r2SCAN gives Li₂CdSiSe₄ (space group No. 113) a band gap temperature coefficient near 300 K at fixed lattice (r2SCAN phonons) of -0.913 meV/K.
r2SCAN+rVV10 gives the (001) Mo₃TeS₅ surface (space group No. 36) a surface energy per unit area of 0.2 J m-2.
r2SCAN predicts that CuInSi₂P₄ (space group No. 82) has an E_f of -0.3 eV per atom.
r2SCAN+rVV10 gives PdHfF₈ (space group No. 15) an E_f of -2.7 eV per atom.